Calculated properties

When gaseous MoOCl(OtBu)⁻ (doublet, anion of: (tert-butoxo)chlorooxomolybdenum) is calculated with ωB97X-D3(BJ), the Hirshfeld charge of the molybdenum atom is 0.29 e, the charge from Hirshfeld population analysis on the lone O bound to the central Mo is -0.47 e, the Hirshfeld charge of the chlorine atom is -0.41 e, the Hirshfeld charge on the tert-butoxide ligand is -0.41 e, the integrated spin density on the Mo atom (Hirshfeld partitioning) is 0.91 and the integrated spin density on the monoatomic O ligand of the central Mo (Hirshfeld partitioning) is -0.03. We ran r2SCAN ΔSCF on r2SCAN+rVV10 geometries on a surface Ru atom (bonded to H and 9 Ru; level with the adsorbate-free surface's top heavy atom; one of 4 alike) beside reacted SiH2Cl2 (split into Cl2Si (on Ru) and 2 × H (on Ru)) on bare Ru(0001) (coverage 0.99 per nm²) (remark: its lab check passed, but had no case like this; other products may be lower) and found that its Ru 3d5/2 core-level binding energy relative to E<sub>F</sub> (calibrated against one experimental peak) is 279.68 eV, its Ru 3d5/2 binding energy shift relative to the substrate peak is -0.31 eV, its Ru 3d5/2 BE shift from the substrate line (initial-state part only) is -0.23 eV and its relaxation contribution to the Ru 3d5/2 chemical shift with respect to the substrate peak is -0.08 eV. We ran r2SCAN+rVV10//rev-vdW-DF2 on Ni(iPr-amd)2 adsorbed on Al/Ni-terminated NiAl(110) precovered with 12.2 Al per nm² (1.64 nm² cell, iPr-amd: N,N'-diisopropylacetamidinate) (remark: the same calculation in rev-vdW-DF2 missed its lab check on clean surfaces; it binds differently on the clean surface) and found that its ΔΔE_ads vs. clean surface (positive = weaker binding) is 0.38 eV. We ran LDA on rutile-phase TiO<sub>2</sub> with 1 substitutional Sn on the Ti sublattice per 8-formula-unit supercell (P-1 film, (101) orientation, epitaxially clamped to IrO<sub>2</sub>) (remark: not checked against measurements; for one orientation of the dopants) and found that its strain energy referenced to the fully relaxed, stress-free cell is 18.2 meV per formula unit, its mean in-plane stress (positive for tension) is -5.5 GPa, its in-plane strain ε<sub>a</sub> imposed through the basal lattice constant (tensile > 0) is -3.01 % and its in-plane strain ε<sub>c</sub> imposed through lattice constant c (tensile > 0) is 6.32 %.